First-principles data

Al$_{5}$In$_{3}$Be$_{4}$S$_{16}$ (P$\bar{4}$) by DFT (r2SCAN) -> volumetric mass density 2.97 g/cm³, formation energy ΔE$_{cp}$ relative to the most competing phases 13 meV/atom, cohesive energy E$_{c}$ 4.24 eV per atom
Zn$_{5}$ClO$_{31}$N$_{9}$ (P1) by r2SCAN+rVV10 -> volumetric mass density 3.19 g/cm³, formation energy ΔE$_{cp}$ relative to the most competing phases 44 meV/atom, cohesive energy E$_{c}$ 3.64 eV per atom
W$_{2}$TaAs (P4/nmm) by r2SCAN+rVV10 -> volumetric mass density 15.77 g/cm³, cohesive energy E$_{c}$ 7.26 eV per atom, D(E$_{F}$) 0.316 per eV per atom
Ag3AuTe2 (Pc) by r2SCAN+rVV10 -> volumetric mass density 8.74 g/cm³, cohesive energy E$_{c}$ 3.11 eV per atom; vs measured: Ag3AuTe2 (petzite, cubic, I4132): density 8.7 g/cm³
Hf$_{2}$BrCl$_{5}$ (Amm2) by r2SCAN+rVV10 -> volumetric mass density 4.78 g/cm³, formation energy ΔE$_{cp}$ relative to the most competing phases 37 meV/atom, cohesive energy E$_{c}$ 4.61 eV per atom
MgKP$_{3}$O$_{9}$ (R3) by DFT (r2SCAN) -> volumetric mass density 2.38 g/cm³, formation energy ΔE$_{cp}$ relative to the most competing phases -16 meV/atom, cohesive energy E$_{c}$ 5.29 eV per atom
MnAs$_{2}$ (C2/m) by DFT (r2SCAN) -> volumetric mass density 6.68 g/cm³, formation energy ΔE$_{cp}$ relative to the most competing phases 209 meV/atom, cohesive energy E$_{c}$ 3.08 eV per atom, D(E$_{F}$) 0.33 per eV per atom
BiMn$_{4}$Sb$_{3}$ (Pmm2) by DFT (r2SCAN) -> volumetric mass density 7.39 g/cm³, formation energy ΔE$_{cp}$ relative to the most competing phases 3 meV/atom, cohesive energy E$_{c}$ 3.04 eV per atom, D(E$_{F}$) 0.41 per eV per atom
GeH$_{4}$ (germanium tetrahydride) (P$\bar{4}$3m) by r2SCAN+D4 -> volumetric mass density 1.65 g/cm³
Sr2CrOsO6 (P4/mcc) by r2SCAN+U -> volumetric mass density 7.15 g/cm³, formation energy ΔE$_{cp}$ relative to the most competing phases 29 meV/atom
Cd$_{4}$PdLa (Cmcm) by DFT (PBE) -> volumetric mass density 7.98 g/cm³, cohesive energy E$_{c}$ 2.20 eV per atom, D(E$_{F}$) 0.63 per eV per atom
Pb2(SeO4)F2 (C2/c) by DFT (r2SCAN) -> volumetric mass density 7.24 g/cm³, formation energy ΔE$_{cp}$ relative to the most competing phases -6 meV/atom, cohesive energy E$_{c}$ 3.92 eV per atom
RuSrSiO$_{5}$ (C2/c) by DFT (r2SCAN) -> volumetric mass density 5.02 g/cm³, cohesive energy E$_{c}$ 5.82 eV per atom
B$_{2}$O$_{3}$ (boric oxide) (Fdd2) by DFT (r2SCAN) -> volumetric mass density 2.15 g/cm³, formation energy ΔE$_{cp}$ relative to the most competing phases 36 meV/atom, cohesive energy E$_{c}$ 6.69 eV per atom; vs measured: B2O3 (amorphous): density 1850 kg/m³; B2O3 (phase not stated): cohesive energy 6.18 eV per atom
CeNbO4 (I41/a) by DFT (PBE) -> volumetric mass density 5.85 g/cm³, formation energy ΔE$_{cp}$ relative to the most competing phases -63 meV/atom, cohesive energy E$_{c}$ 7.04 eV per atom
FeLi$_{2}$O$_{3}$ (Fddd) by r2SCAN+U -> volumetric mass density 3.80 g/cm³, formation energy ΔE$_{cp}$ relative to the most competing phases 5 meV/atom
Ir$_{3}$TeBr$_{7}$ (P3m1) by r2SCAN+rVV10 -> volumetric mass density 7.21 g/cm³, formation energy ΔE$_{cp}$ relative to the most competing phases 29 meV/atom, cohesive energy E$_{c}$ 3.59 eV per atom
ZnGdSi (I4$_{1}$md) by DFT (r2SCAN) -> volumetric mass density 6.93 g/cm³, formation energy ΔE$_{cp}$ relative to the most competing phases 13 meV/atom, cohesive energy E$_{c}$ 4.06 eV per atom, D(E$_{F}$) 0.35 per eV per atom
EuB$_{8}$O$_{7}$N$_{4}$ (P1) by DFT (r2SCAN) -> volumetric mass density 3.21 g/cm³, formation energy ΔE$_{cp}$ relative to the most competing phases 57 meV/atom, cohesive energy E$_{c}$ 6.71 eV per atom, D(E$_{F}$) 0.08 per eV per atom
SnCuY (F$\bar{4}$3m) by DFT (PBE) -> volumetric mass density 6.60 g/cm³, cohesive energy E$_{c}$ 4.25 eV per atom, D(E$_{F}$) 0.15 per eV per atom
IrSi3P3 (Cm) by DFT (r2SCAN) -> volumetric mass density 5.25 g/cm³, formation energy ΔE$_{cp}$ relative to the most competing phases -106 meV/atom, cohesive energy E$_{c}$ 5.00 eV per atom
Li$_{2}$TiO$_{3}$ (lithium metatitanate) (C2/c) by DFT (r2SCAN) -> volumetric mass density 3.54 g/cm³, formation energy ΔE$_{cp}$ relative to the most competing phases 6 meV/atom, cohesive energy E$_{c}$ 5.59 eV per atom; vs measured: Li2TiO3 (β, C2/c): density 3.412 g/cm³ (ceramic, biphasic sample, nominal 50 mol% Li2TiO3 in Li4SiO4, XRD Rietveld refinement)
CaNaSb (P$\bar{6}$2m) by vdW-DF3-opt2 -> volumetric mass density 3.62 g/cm³, formation energy ΔE$_{cp}$ relative to the most competing phases -33 meV/atom
AlHTe (Immm) by DFT (r2SCAN) -> volumetric mass density 2.73 g/cm³, cohesive energy E$_{c}$ 2.94 eV per atom